Relaxed structures from a DFT study of an extra O atom in amorphous W50Si20N30

They can include metastable forms, forms that only their symmetry keeps from distorting, and reference structures, such as a clean host or a free molecule. Many lattices were held, and may come from another functional. Learned potentials proposed many of the starting structures, and made any amorphous part.

A cell of the glass with one added O atom (33 N, 1 O, 22 Si and 55 W atoms), relaxed in r2SCAN:
111
Lattice="11.2798 -0.3042 -0.1732 -0.3084 11.0439 0.0843 -0.1736 0.0854 11.3708" pbc="T T T"
N 5.94 3.26 -0.019
W 6.517 9.529 -0.002
W -0.122 8.82 0.184
N 0.005 3.096 0.305
W 4.136 7.96 0.413
W 3.093 1.543 0.525
W -0.021 0.796 0.599
W 8.556 7.72 0.574
W 9.307 2.712 0.651
W 5.805 1.252 0.789
W 4.239 4.413 0.781
W 1.836 6.508 0.81
Si 1.761 10.313 0.825
N 9.79 9.692 0.965
N 2.181 4.59 1.231
Si 8.608 5.093 1.637
N 4.285 6.275 1.554
W 6.385 6.56 1.725
W 8.69 -0.185 1.832
N 6.274 10.583 1.776
Si 10.967 6.895 1.919
W 4.112 10.111 1.943
W 1.06 2.973 1.977
W 6.476 3.628 1.999
N 2.831 2.265 2.459
W 1.792 8.577 2.583
Si 10.692 1.013 2.916
W 6.512 8.818 2.905
W 10.639 9.486 2.852
W 8.367 2.464 3.008
W 1.943 0.512 3.077
W 4.613 1.961 3.128
N 0.082 4.332 3.102
W 8.9 7.055 3.229
W 3.866 7.256 3.218
N 8.542 9.167 3.211
N 6.273 5.19 3.272
W 1.309 5.79 3.573
O 7.974 0.625 3.694
N 3.172 5.409 3.83
N 4.674 9.062 3.792
W 9.734 4.704 3.987
W 4.756 4.423 4.194
Si 3.136 9.998 4.456
N 5.402 0.877 4.663
W 0.507 2.982 4.697
Si 6.883 -0.011 4.756
N 2.414 8.304 4.774
N 8.464 3.293 4.855
W 6.896 6.289 4.89
W 0.153 8.055 4.908
W 8.423 8.841 5.178
W -0.056 0.198 5.436
Si 2.529 1.09 5.529
N 4.726 6.873 5.604
W 5.812 8.703 5.638
Si 7.061 3.818 5.79
Si 0.25 5.572 5.824
N 10.625 1.704 5.899
W 4.871 2.398 6.016
N 9.121 10.487 6.037
W 9.362 6.604 6.139
Si 2.535 3.544 6.193
N 4.163 4.393 6.173
Si 3.201 7.577 6.179
W 9.754 3.423 6.461
N 0.477 9.415 6.48
W 4.339 10.802 6.535
Si 5.162 5.723 6.939
N 4.032 8.871 6.971
N 6.119 1.014 7.056
W 7.326 10.621 7.153
N 2.369 6.718 7.405
W 0.778 2.089 7.484
Si 7.453 7.83 7.484
W 10.018 9.249 7.465
W 7.635 5.323 7.703
W 0.449 7.464 7.704
W 1.427 10.75 7.775
Si 5.885 3.269 8.012
W 1.278 4.826 7.972
Si 8.625 1.912 8.096
N 3.663 0.35 8.16
Si 10.145 5.136 8.203
N 4.764 6.468 8.515
W 5.292 8.828 8.546
W 3.541 2.322 8.851
W 5.719 0.582 8.98
N 7.082 2.383 8.956
N 3.041 4.386 8.981
W 10.19 0.281 9.098
W 9.489 7.35 9.233
W 2.848 6.483 9.441
Si 7.968 9.555 9.41
W 10.743 3 9.494
N 7.136 4.941 9.723
Si 1.341 8.844 9.655
N 9.886 9.293 9.65
W 4.903 4.763 9.844
N 3.169 8.562 9.838
Si 1.313 1.29 9.882
W 6.9 6.964 9.939
W 3.146 10.589 10.13
Si 0.281 6.47 10.196
N 5.42 8.145 10.434
N 4.378 1.333 10.496
Si 7.293 3.251 10.486
W 9.043 5.142 10.535
N 6.822 0.475 10.611
W 1.853 3.953 10.652
Si 8.527 0.741 10.835

A cell of the glass after its guest was taken out (33 N, 22 Si and 55 W atoms), relaxed in r2SCAN:
110
Lattice="11.2798 -0.3042 -0.1732 -0.3084 11.0439 0.0843 -0.1736 0.0854 11.3708" pbc="T T T"
N 5.984 3.319 0.019
W -0.088 8.801 0.15
N -0.057 3.058 0.387
W 4.125 7.964 0.374
W 11.211 0.499 0.466
W 3.143 1.548 0.551
W 8.584 7.808 0.558
W 4.256 4.405 0.815
W 1.855 6.518 0.792
Si 1.743 10.327 0.838
W 5.872 1.374 0.914
W 9.252 2.8 0.881
N 9.782 9.664 0.947
N 2.173 4.592 1.273
Si 8.623 5.322 1.51
N 4.247 6.285 1.546
W 6.33 6.637 1.656
N 6.17 10.516 1.696
W 8.578 -0.152 1.913
Si 10.985 6.901 1.91
W 4.09 10.065 1.939
W 1.058 2.964 2.03
W 6.637 3.752 2.001
N 2.852 2.256 2.473
W 1.778 8.579 2.614
W 10.642 9.496 2.802
Si 10.574 1.032 2.975
W 6.535 8.87 2.952
W 1.925 0.519 3.093
W 4.636 1.933 3.147
N -0.09 4.271 3.064
W 8.062 2.073 3.189
N 6.227 5.307 3.243
W 8.916 7.091 3.203
W 3.856 7.273 3.215
N 8.562 9.22 3.223
W 1.294 5.669 3.462
W 9.531 4.509 3.838
N 3.163 5.413 3.809
N 4.677 9.085 3.809
W 4.775 4.426 4.176
Si 3.148 10.017 4.472
Si 6.992 0.133 4.554
N 5.362 0.838 4.684
W 0.498 3.002 4.715
N 2.426 8.316 4.775
N 8.423 3.091 4.896
W 6.885 6.303 4.904
W 0.161 8.077 4.931
W 8.427 8.838 5.167
W -0.029 0.199 5.434
Si 2.53 1.104 5.552
N 4.751 6.886 5.59
W 5.839 8.729 5.637
Si 0.22 5.529 5.714
Si 7.044 3.801 5.77
N 10.644 1.699 5.931
W 4.865 2.403 6.029
W 9.372 6.54 6.05
N 9.13 10.493 6.008
N 4.176 4.398 6.149
Si 2.548 3.536 6.237
Si 3.223 7.583 6.171
W 9.715 3.412 6.435
N 0.507 9.433 6.471
W 4.364 10.818 6.555
Si 5.181 5.711 6.929
N 4.042 8.884 6.965
N 6.14 1.034 7.09
W 7.339 10.679 7.084
N 2.393 6.706 7.388
Si 7.479 7.809 7.448
W 10.028 9.214 7.416
W 0.719 2.042 7.541
W 7.646 5.305 7.664
W 0.459 7.415 7.656
W 1.428 10.758 7.785
Si 5.925 3.257 8.031
W 1.284 4.808 7.956
Si 8.675 1.905 8.146
N 3.684 0.373 8.176
Si 10.152 5.119 8.162
N 4.799 6.455 8.51
W 5.322 8.851 8.516
W 3.556 2.319 8.901
W 5.757 0.581 9.029
N 7.115 2.372 9.009
N 3.054 4.388 9.014
W 10.234 0.245 9.129
W 9.506 7.337 9.171
Si 7.958 9.572 9.348
W 2.868 6.48 9.43
W 10.732 3.041 9.63
Si 1.348 8.808 9.612
N 9.883 9.263 9.621
N 7.143 4.929 9.679
N 3.178 8.572 9.803
Si 1.326 1.305 9.947
W 4.932 4.77 9.875
W 6.881 6.948 9.884
W 3.14 10.597 10.138
Si 0.294 6.4 10.168
N 5.418 8.147 10.386
N 4.433 1.328 10.542
Si 7.353 3.259 10.538
W 9.03 5.169 10.501
N 6.875 0.467 10.66
W 1.866 3.963 10.664
Si 8.571 0.846 10.874
W 6.353 9.57 11.334

A cell of the glass with one added O atom (33 N, 1 O, 22 Si and 55 W atoms), relaxed in r2SCAN:
111
Lattice="11.345 -0.1096 0.0924 -0.1067 10.9869 0.0924 0.0926 0.0932 11.5322" pbc="T T T"
W 7.071 3.546 0.178
W 3.659 7.84 0.414
Si 0.447 10.76 0.603
Si 5.624 1.483 0.739
Si 2.759 5.223 0.669
W 8.233 7.752 0.672
W 6.043 10 0.771
Si 8.199 0.896 0.875
W 9.201 4.839 0.92
N 5.849 5.038 0.935
W 10.74 1.767 1.026
Si 6.02 6.784 0.988
Si 2.345 2.546 1.106
W 2.972 10.405 1.267
N 10.896 3.808 1.38
W 4.553 3.692 1.619
W 0.984 8.521 1.603
Si 9.878 9.503 1.954
W 0.612 5.564 2.063
N 8.326 6.126 2.106
N 4.803 7.2 2.132
N 2.666 1.111 2.169
Si 7.967 2.89 2.654
W 9.988 7.058 2.737
Si 7.182 8.723 2.742
W 3.141 6.436 2.906
W 4.655 9.085 2.929
W 6.494 0.413 2.988
W 0.952 0.337 3.087
N 11.094 1.734 3.112
Si 2.349 3.898 3.161
W 9.29 0.673 3.267
W 10.853 3.653 3.49
Si 2.29 9.171 3.625
Si 5.228 2.568 3.744
N 7.781 10.088 3.675
W 3.542 0.628 3.95
W 8.309 5.135 3.978
Si 0.938 7.246 3.961
N 6.362 5.098 4.334
W 10.864 9.29 4.377
N 5.105 10.52 4.379
W 6.015 7.099 4.591
W 4.423 4.823 4.67
N 10.615 7.269 4.797
Si 8.654 7.798 4.795
W 7.396 2.09 5.141
N 10.082 4.57 5.07
W 1.769 2.499 5.166
W 1.06 5.135 5.157
N 9.263 1.157 5.371
W 3.054 7.458 5.422
Si 5.203 9.303 5.579
W 8.244 10.319 5.618
W 1.974 10.204 5.859
N 3.145 1.007 6.011
W 4.596 2.425 6.125
O 0.112 9.447 6.237
N 0.115 2.372 6.276
W 9.454 3.083 6.259
W 10.844 0.285 6.4
W 6.936 4.897 6.4
W 9.659 6.09 6.415
N 3.726 9.199 6.409
Si 2.913 4.304 6.57
N 6.494 9.799 6.576
N 6.187 1.382 6.691
N 0.362 5.905 6.793
W 7.145 7.844 6.755
W 4.643 6.221 7.372
W 1.019 7.941 7.534
N 2.791 7.017 7.622
N 8.015 6.229 7.663
N 10.381 7.487 7.934
Si 8.895 9.772 7.94
W 7.276 2.454 8.002
N 1.882 9.7 8.062
W 2.806 0.476 8.2
N 5.639 7.807 8.165
W 6.566 10.943 8.248
N 9.346 2.809 8.252
W 11.28 2.007 8.394
N 4.5 10.701 8.399
N 1.922 2.239 8.533
Si 5.562 4.202 8.452
W 3.732 8.746 8.489
W 8.676 4.729 8.84
W 10.982 5.737 8.808
W 3.066 3.845 8.954
N 1.311 4.779 9.11
Si 10.692 10.753 9.167
W 8.831 7.62 9.327
W 2.231 6.513 9.752
N 7.61 2.981 9.935
N 4.137 7.294 10.044
W 1.421 9.527 10.134
W 9.211 1.805 10.186
W 5.991 8.193 10.234
N 6.265 10.28 10.17
W 8.289 10.358 10.331
W 1.805 1.55 10.476
N 11.196 2.394 10.548
Si 7.395 6.047 10.543
W 4.24 10.786 10.492
W 4.839 5.394 10.586
N 10.334 5.031 10.672
Si 4.103 2.611 10.915
Si 10.292 9.131 10.973
W 0.869 4.271 11.066
W 11.128 6.888 11.267
N 1.693 7.824 11.302

A cell of the glass after its guest was taken out (33 N, 22 Si and 55 W atoms), relaxed in r2SCAN:
110
Lattice="11.345 -0.1096 0.0924 -0.1067 10.9869 0.0924 0.0926 0.0932 11.5322" pbc="T T T"
W 7.084 3.546 0.188
W 3.664 7.843 0.413
Si 0.461 10.754 0.604
Si 2.763 5.228 0.666
W 8.24 7.759 0.661
Si 5.624 1.482 0.76
W 6.047 9.99 0.75
Si 8.177 0.898 0.859
W 9.207 4.849 0.917
N 5.866 5.05 0.92
W 10.729 1.759 0.998
Si 6.03 6.8 0.984
Si 2.362 2.553 1.122
W 2.982 10.425 1.267
N 10.893 3.797 1.38
W 4.564 3.714 1.613
W 1.005 8.511 1.609
Si 9.939 9.515 2.027
W 0.609 5.563 2.072
N 8.341 6.138 2.103
N 4.805 7.194 2.126
N 2.664 1.12 2.195
Si 7.939 2.896 2.657
W 9.995 7.067 2.738
Si 7.176 8.728 2.736
W 3.139 6.435 2.906
W 4.639 9.066 2.947
W 6.453 0.363 2.986
W 0.931 0.345 3.075
N 11.049 1.725 3.062
Si 2.339 3.903 3.16
W 9.252 0.699 3.265
W 10.863 3.649 3.499
Si 2.276 9.181 3.647
Si 5.231 2.537 3.716
N 7.788 10.089 3.673
W 3.517 0.618 3.972
W 8.311 5.143 3.976
Si 0.927 7.254 3.97
N 6.369 5.096 4.342
N 5.076 10.509 4.408
W 10.915 9.336 4.486
W 6.007 7.093 4.591
W 4.432 4.794 4.66
N 10.624 7.315 4.83
Si 8.662 7.808 4.783
W 7.375 2.075 5.145
N 10.075 4.577 5.06
W 1.749 2.497 5.167
W 1.072 5.141 5.166
N 9.264 1.191 5.33
W 3.056 7.447 5.425
Si 5.179 9.295 5.604
W 8.283 10.307 5.619
W 1.851 10.194 5.855
N 3.063 1 6.034
W 4.562 2.378 6.084
W 9.437 3.09 6.239
N 0.115 2.373 6.294
W 10.852 0.287 6.381
W 6.946 4.897 6.408
W 9.659 6.094 6.407
N 3.688 9.183 6.411
Si 2.94 4.298 6.568
N 6.504 9.798 6.567
N 6.154 1.396 6.72
W 7.148 7.845 6.74
N 0.361 5.869 6.805
W 4.665 6.217 7.375
N 2.821 6.994 7.605
W 1.041 7.904 7.577
N 8.025 6.238 7.657
N 10.405 7.527 7.898
Si 8.946 9.752 7.918
W 7.282 2.453 8.003
N 1.827 9.69 8.049
W 2.785 0.455 8.187
N 9.36 2.802 8.235
N 5.639 7.812 8.159
W 6.563 10.933 8.235
W 11.297 2.007 8.413
N 4.487 10.698 8.387
Si 5.572 4.203 8.463
W 3.711 8.75 8.48
N 1.942 2.231 8.558
W 8.677 4.731 8.832
W 10.984 5.736 8.809
W 3.066 3.849 8.96
N 1.307 4.775 9.114
Si 10.718 10.743 9.137
W 8.844 7.609 9.298
W 2.225 6.513 9.756
N 7.633 2.989 9.935
N 4.139 7.306 10.039
W 1.429 9.532 10.148
N 6.269 10.285 10.149
W 9.223 1.796 10.176
W 6 8.192 10.22
W 8.295 10.349 10.307
W 1.822 1.55 10.499
N 11.211 2.399 10.535
Si 7.406 6.055 10.542
W 4.243 10.804 10.493
W 4.846 5.413 10.579
N 10.337 5.04 10.673
Si 4.113 2.626 10.924
Si 10.292 9.137 10.977
W 0.872 4.274 11.075
W 11.134 6.896 11.267
N 1.701 7.824 11.307

A cell of the glass after its guest was taken out (33 N, 22 Si and 55 W atoms), relaxed in r2SCAN:
110
Lattice="11.345 -0.1096 0.0924 -0.1067 10.9869 0.0924 0.0926 0.0932 11.5322" pbc="T T T"
W 7.083 3.546 0.187
W 3.667 7.845 0.416
Si 0.451 10.753 0.603
Si 2.762 5.238 0.667
W 8.243 7.763 0.654
W 6.046 9.99 0.745
Si 5.623 1.484 0.776
Si 8.155 0.908 0.853
W 9.215 4.847 0.92
N 5.872 5.056 0.917
W 10.702 1.756 0.979
Si 6.035 6.804 0.984
Si 2.374 2.56 1.122
W 2.974 10.436 1.266
N 10.897 3.789 1.397
W 4.564 3.725 1.608
W 1.01 8.517 1.615
Si 9.943 9.515 2.022
W 0.609 5.559 2.082
N 8.347 6.139 2.097
N 4.81 7.192 2.128
N 2.656 1.126 2.204
Si 7.934 2.897 2.651
W 9.997 7.08 2.733
Si 7.172 8.721 2.73
W 3.14 6.438 2.904
W 6.441 0.34 2.988
N 11.015 1.707 3.022
W 4.633 9.061 2.953
W 0.922 0.351 3.078
Si 2.347 3.903 3.169
W 9.231 0.703 3.275
W 10.932 3.637 3.533
Si 5.235 2.53 3.693
Si 2.271 9.188 3.653
N 7.793 10.078 3.665
W 3.511 0.62 3.978
W 8.313 5.142 3.965
Si 0.923 7.258 3.966
N 6.375 5.095 4.335
N 5.065 10.505 4.418
W 10.91 9.342 4.489
W 6 7.088 4.589
W 4.439 4.783 4.663
N 10.625 7.318 4.83
Si 8.66 7.805 4.777
N 10.066 4.566 5.042
W 7.37 2.07 5.131
W 1.751 2.503 5.185
W 1.124 5.165 5.192
N 9.262 1.189 5.335
W 3.056 7.453 5.424
Si 5.175 9.29 5.609
W 8.283 10.306 5.614
W 1.849 10.195 5.859
N 3.065 1.001 6.039
W 4.578 2.366 6.063
W 9.428 3.09 6.231
N 0.113 2.375 6.298
W 10.854 0.29 6.385
W 6.954 4.893 6.402
W 9.661 6.085 6.396
N 3.685 9.185 6.418
Si 2.976 4.283 6.587
N 6.504 9.795 6.565
N 6.156 1.386 6.721
W 7.15 7.843 6.737
N 0.362 5.839 6.813
W 4.669 6.227 7.368
N 8.031 6.236 7.649
N 2.825 6.993 7.607
W 1.046 7.899 7.58
N 10.41 7.518 7.886
Si 8.943 9.752 7.919
W 7.272 2.454 7.996
N 1.823 9.685 8.054
W 2.776 0.455 8.188
N 9.349 2.8 8.225
N 5.643 7.818 8.159
W 6.562 10.928 8.233
W 11.295 2.016 8.414
N 4.481 10.702 8.39
Si 5.574 4.215 8.462
W 3.711 8.751 8.484
N 1.944 2.232 8.569
W 8.669 4.727 8.825
W 10.981 5.734 8.813
W 3.066 3.853 8.979
N 1.308 4.777 9.13
Si 10.716 10.752 9.135
W 8.844 7.602 9.289
W 2.225 6.515 9.765
N 7.623 2.992 9.929
N 4.14 7.308 10.04
N 6.267 10.283 10.145
W 9.214 1.801 10.165
W 6.005 8.191 10.218
W 1.428 9.535 10.15
W 8.295 10.355 10.309
W 1.816 1.552 10.51
N 11.205 2.407 10.53
Si 7.407 6.054 10.539
W 4.241 10.813 10.495
W 4.848 5.418 10.58
N 10.344 5.044 10.681
Si 4.119 2.616 10.921
Si 10.29 9.131 10.951
W 0.872 4.273 11.087
W 11.135 6.9 11.273
N 1.701 7.829 11.312

A cell of the glass with one added O atom (33 N, 1 O, 22 Si and 55 W atoms), relaxed in r2SCAN:
111
Lattice="11.2006 -0.0349 -0.2624 -0.0327 11.4527 -0.3124 -0.2598 -0.3156 11.1035" pbc="T T T"
W 8.651 10.445 -0.328
W 2.553 10.184 -0.182
W 1.064 7.417 -0.055
Si 6.556 6.958 0.193
N 6.718 2.567 0.342
W 10.52 1.56 0.389
W 4.082 7.731 0.595
N 8.627 0.835 0.661
N 3.087 2.95 0.669
W 6.943 4.52 0.752
W 9.373 5.641 0.805
W 6.42 9.404 0.803
N 4.333 9.764 0.766
W 2.818 4.981 0.881
N 4.907 4.616 0.981
W 10.959 9.661 1.071
Si 1.421 0.289 1.713
W 4.51 0.249 1.845
Si 6.483 1.83 1.951
W 1.506 2.9 2.016
W 0.49 5.553 2.195
W 4.267 3.123 2.347
Si 10.264 3.258 2.275
N 8.054 5.156 2.369
W 7.552 7.193 2.384
Si 1.357 7.977 2.372
Si 10.095 7.565 2.508
N 3.939 7.67 2.554
W 8.611 9.631 2.614
W 8.807 1.08 2.682
W 4.906 5.773 2.683
N 6.529 9.001 2.868
N 10.43 10.711 2.909
W 6.37 11.054 3.031
Si 2.643 4.95 3.446
W 6.932 3.693 3.536
Si 2.889 0.134 3.732
W 0.362 1.085 3.808
W 9.459 5.299 3.866
N 6.314 6.732 3.974
W 3.195 8.345 4.181
W 0.704 9.769 4.201
Si 2.557 2.415 4.336
Si 5.761 8.358 4.42
N 2.716 10.221 4.516
W 4.928 1.557 4.589
W 0.614 4.056 4.559
Si 7.387 1.518 4.696
W 0.782 6.965 4.697
N 8.421 9.632 4.692
N 5.419 10.793 4.717
W 9.5 2.728 4.823
Si 4.64 4.23 4.822
W 9.528 8.006 5.054
W 9.647 -0.16 5.22
Si 6.932 5.614 5.192
N 8.578 6.199 5.578
N 2.627 7.159 5.646
N 0.437 -0.041 5.738
W 6.906 9.747 6.122
W 6.562 3.263 6.244
W 2.706 5.269 6.219
W 4.138 10.519 6.172
N 10.135 1.541 6.432
W 0.957 2.113 6.378
Si 10.978 5.416 6.354
Si 3.405 1.716 6.546
N 0.982 4.177 6.653
N 8.338 -0.158 6.795
W 4.188 7.828 6.756
W 0.196 9.562 6.755
Si 6.698 7.416 6.993
N 9.711 8.471 7.066
O 5.85 11.056 7.089
W 8.658 4.756 7.189
N 2.143 10.465 7.302
W 8.34 1.887 7.444
W 5.335 5.351 7.368
N 1.164 8.217 7.923
W 5.449 1.43 7.963
N 9.76 3.345 8.013
N 10.58 10.901 8.035
N 4.324 9.374 8.086
Si 1.905 0.636 8.18
N 3.408 4.9 8.235
Si 8.777 10.907 8.154
W 10.849 7.147 8.291
Si 2.579 9.287 8.533
W 10.802 1.659 8.582
W 8.32 8.405 8.553
W 3.165 2.951 8.72
W 2.495 6.696 8.755
Si 6.544 3.582 8.912
W 5.498 7.728 9.183
W 7.635 5.942 9.269
N 1.257 2.867 9.381
N 0.509 5.64 9.485
N 5.79 0.456 9.754
W 9.018 3.541 9.871
N 6.764 9.249 9.852
W 7.663 1.341 10.005
W 4.871 10.204 9.99
Si -0.159 10.756 10.005
W 4.654 5.12 10.058
N 0.411 9.162 10.535
W 1.693 1.261 10.64
W 4.613 1.868 10.624
N 2.778 6.108 10.641
Si 9.419 7.535 10.616
W 0.252 4.113 10.663
N 3.485 0.17 10.885

A cell of the glass after its guest was taken out (33 N, 22 Si and 55 W atoms), relaxed in r2SCAN:
110
Lattice="11.2006 -0.0349 -0.2624 -0.0327 11.4527 -0.3124 -0.2598 -0.3156 11.1035" pbc="T T T"
Si 9.653 7.835 -0.39
W 2.618 10.155 -0.307
W 8.659 10.449 -0.271
W 1.062 7.448 -0.085
Si 6.518 6.927 0.235
N 6.604 2.497 0.307
W 10.557 1.519 0.423
W 4.082 7.73 0.552
N 8.624 0.878 0.655
N 3.107 2.963 0.654
N 4.348 9.762 0.739
W 6.904 4.433 0.806
W 2.81 4.981 0.841
W 9.346 5.612 0.864
W 6.433 9.401 0.851
N 4.898 4.657 0.95
W 10.957 9.683 1.064
Si 1.461 0.247 1.7
W 4.455 0.243 1.85
Si 6.433 1.821 1.946
W 1.521 2.873 2.021
W 0.485 5.564 2.214
W 4.269 3.164 2.322
Si 10.28 3.25 2.3
N 8.032 5.184 2.392
W 7.558 7.216 2.404
Si 1.324 7.98 2.367
Si 10.096 7.569 2.545
N 3.922 7.678 2.491
W 8.759 1.1 2.673
W 4.9 5.793 2.667
W 8.601 9.663 2.66
N 6.511 9.023 2.924
N 10.459 10.644 2.949
W 6.351 11.084 3.014
Si 2.647 4.944 3.427
W 6.948 3.704 3.512
Si 2.876 0.12 3.773
W 0.341 1.038 3.812
W 9.462 5.292 3.887
N 6.319 6.763 3.996
W 3.174 8.326 4.118
W 0.702 9.744 4.249
Si 2.521 2.412 4.316
Si 5.737 8.385 4.436
N 2.737 10.201 4.534
W 4.909 1.628 4.588
W 0.618 4.055 4.577
Si 7.384 1.514 4.719
W 0.797 6.953 4.723
W 9.488 2.731 4.837
Si 4.613 4.29 4.811
N 8.394 9.609 4.769
N 5.511 10.856 4.766
W 9.533 8.05 5.094
W 9.572 -0.185 5.248
Si 6.939 5.625 5.185
N 8.578 6.231 5.599
N 2.709 7.12 5.579
N 0.391 -0.067 5.771
W 4.157 10.675 6.141
W 6.549 3.29 6.205
W 2.723 5.293 6.298
W 6.581 9.815 6.302
W 0.888 2.075 6.382
Si 10.977 5.391 6.367
N 10.076 1.507 6.452
Si 3.341 1.823 6.508
N 0.984 4.158 6.681
W 4.268 7.824 6.695
W 0.22 9.486 6.839
N 8.165 -0.161 6.862
Si 6.778 7.363 7.044
N 9.704 8.444 7.106
W 8.646 4.774 7.216
N 2.23 10.439 7.327
W 8.296 1.889 7.449
W 5.352 5.359 7.36
W 5.381 1.367 7.784
N 1.15 8.07 7.808
N 4.862 9.558 7.822
N 9.73 3.332 8.023
N 10.548 10.885 8.043
Si 1.908 0.614 8.182
N 3.413 4.983 8.244
Si 8.737 10.877 8.177
W 10.823 7.1 8.343
Si 3.028 9.376 8.459
W 10.76 1.651 8.626
W 8.348 8.39 8.611
W 3.109 3.006 8.675
W 2.626 6.975 8.744
Si 6.496 3.541 8.855
W 5.527 7.734 9.187
W 7.621 5.895 9.335
N 1.232 2.84 9.407
N 5.881 0.348 9.457
N 0.201 5.574 9.647
W 8.957 3.574 9.871
N 6.801 9.209 9.926
W 7.643 1.34 10.003
W 4.63 5.109 10.002
W 4.975 10.219 9.978
Si -0.123 10.759 9.995
W 4.669 1.777 10.329
N 0.446 9.166 10.499
W 1.765 1.238 10.638
N 2.736 6.112 10.586
W 0.209 4.051 10.737
N 3.559 0.178 10.89

A cell of the glass with one added O atom (33 N, 1 O, 22 Si and 55 W atoms), relaxed in r2SCAN:
111
Lattice="11.2006 -0.0349 -0.2624 -0.0327 11.4527 -0.3124 -0.2598 -0.3156 11.1035" pbc="T T T"
Si 9.647 7.875 -0.298
W 2.636 10.16 -0.293
W 8.638 10.431 -0.271
W 1.052 7.464 -0.126
W 10.577 1.522 0.414
N 6.625 2.44 0.353
Si 6.415 6.92 0.389
N 3.196 2.945 0.628
W 4.065 7.737 0.553
N 8.684 0.836 0.695
N 4.374 9.756 0.763
W 6.877 4.369 0.88
W 2.843 4.967 0.851
W 9.354 5.619 0.865
W 6.47 9.4 0.878
N 4.915 4.669 0.951
W 10.98 9.694 1.051
Si 1.481 0.252 1.697
W 4.483 0.228 1.875
Si 6.484 1.779 2.007
W 1.592 2.872 1.985
W 0.517 5.575 2.208
W 4.333 3.147 2.329
Si 10.335 3.245 2.276
Si 1.349 7.983 2.337
N 8.069 5.157 2.4
W 7.626 7.199 2.478
N 3.956 7.669 2.507
Si 10.147 7.576 2.559
W 8.864 1.054 2.732
W 4.937 5.789 2.677
W 8.623 9.629 2.71
N 6.533 8.993 2.943
N 10.391 10.778 2.885
W 6.409 11.056 3.04
Si 2.691 4.923 3.415
W 6.96 3.706 3.524
Si 2.881 0.133 3.775
W 0.395 1.07 3.813
W 9.517 5.259 3.864
N 6.362 6.729 4.044
W 3.194 8.364 4.109
W 0.632 9.76 4.179
Si 2.585 2.43 4.31
Si 5.759 8.356 4.461
N 2.684 10.205 4.514
W 4.953 1.602 4.597
W 0.675 4.054 4.555
Si 7.421 1.529 4.716
W 0.822 6.971 4.722
N 5.489 10.854 4.747
Si 4.677 4.267 4.82
N 8.418 9.635 4.808
W 9.531 2.726 4.864
W 9.552 8.042 5.099
W 9.596 -0.16 5.286
Si 7.017 5.638 5.282
N 2.719 7.142 5.543
N 8.693 6.18 5.554
N 0.403 -0.09 5.772
W 4.132 10.689 6.116
W 6.618 3.309 6.236
W 2.778 5.317 6.266
W 6.581 9.862 6.302
W 0.926 2.074 6.381
N 10.114 1.511 6.503
Si 3.38 1.818 6.51
Si -0.11 5.435 6.58
N 1.065 4.147 6.652
W 4.231 7.866 6.697
W 0.251 9.5 6.824
N 8.177 -0.136 6.885
Si 6.666 7.451 6.98
N 9.773 8.479 7.101
W 8.819 4.735 7.199
N 2.227 10.432 7.334
W 5.346 5.382 7.364
W 8.331 1.878 7.523
N 1.182 8.036 7.741
W 5.417 1.355 7.785
N 4.835 9.588 7.817
N 10.579 10.88 8.043
N 9.798 3.311 8.101
Si 1.955 0.62 8.172
N 3.402 4.991 8.228
Si 8.764 10.814 8.178
N 8.878 6.372 8.299
W 10.817 7.125 8.339
Si 3.049 9.387 8.47
W 10.828 1.635 8.634
W 8.296 8.336 8.606
W 3.139 3.01 8.675
W 2.625 6.982 8.73
Si 6.471 3.504 8.859
W 5.584 7.639 9.217
N 1.261 2.861 9.427
N 5.882 0.312 9.464
W 7.536 5.723 9.594
O 0.236 5.528 9.683
N 6.823 9.152 9.909
W 8.958 3.462 9.958
W 4.604 5.11 9.981
W 4.998 10.18 9.996
Si -0.074 10.776 9.987
W 7.625 1.263 10.056
W 4.688 1.772 10.33
N 0.455 9.163 10.485
W 1.809 1.225 10.636
N 2.706 6.108 10.581
W 0.183 3.954 10.816
N 3.596 0.151 10.901
